First-principles data

Task: estimate the r2SCAN+rVV10 result for a surface Rh atom (bonded to 9 Rh, and to Al of the adsorbate; level with the adsorbate-free surface's top heavy atom) beside the adsorbed product of the step AlMe3 → AlMe2* + Me* on pristine rhodium (111) substrate (areal coverage of 1.01 per square nanometer) (remark: the product may have lower forms).
Answer: shortest Rh-Rh bond distance 2.63 Å, longest Rh–Rh bond 2.80 Å and r(Rh_surf–Al_ads) 2.40 Å